DFT results

[r²SCAN+U] Mn2SnF6 (space group C2/m): distance to the next valence band of its spin = 0.05 eV
[DFT (r2SCAN)] Sc3Rh3GeAs2 (space group P-62m): plasma frequency = 3.59 eV, rms Fermi velocity = 3.86 ×10⁵ m/s, resistivity times mean free path = 15.9 ×10⁻¹⁶ Ω m², lowest plasma frequency = 2.48 eV, highest plasma frequency = 5.15 eV, resistivity times mean free path along best axis = 9.06 ×10⁻¹⁶ Ω m²
[DFT (r2SCAN)] trigonal InAg3Mg2 (space group No. 164): formation energy = -0.18 eV/atom
[r²SCAN+rVV10] AuIr2Te4 (space group Fd-3m): plasma frequency = 2.55 eV, rms Fermi velocity = 3.55 ×10⁵ m/s, resistivity times mean free path = 28.8 ×10⁻¹⁶ Ω m²
[DFT (r2SCAN)] orthorhombic Ca6Sr5Ba (space group No. 71): mean Bader charge (Ba) = 0.57 e, mean Bader charge (Sr) = 0.77 e, mean Bader charge (Ca) = -0.74 e
[DFT (r2SCAN)] Th2PuN5 (space group C2/c): net magnetic moment = 0.00 μB/atom
[r²SCAN+rVV10] monoclinic WTlRbS4 (space group No. 11): electrons per atom (filled shells, S 3p) = 4.6, band centre from the valence band top (filled shells, S 3p) = -1.73 eV
[DFT (r2SCAN)] orthorhombic AgY2NaS4 (space group No. 74): distance to the next valence band = 0.03 eV